{"formula": "amorphous In-Zn-O with In:Zn = 2:1", "case": "O atom (bonded to 4 In; 2.95 Å from the defect) at an O vacancy holding one H (charge -1; as H on metal; the missing O was bonded to 3 In; nearest metals In at 1.5 Å, In at 2.1 Å, In at 2.4 Å, Zn at 2.4 Å and In at 3.6 Å)", "xc": "r²SCAN", "remark": "such values missed their lab check; a learned potential made the glass; it may ionize in a larger cell; metals trap two of the electrons, and in HSE06 such forms are almost never as stable as charge +1; includes a lasting rearrangement of the glass", "nuclear quadrupole coupling constant C_Q of ¹⁷O [MHz]": -2.07, "EFG tensor asymmetry": 0.48}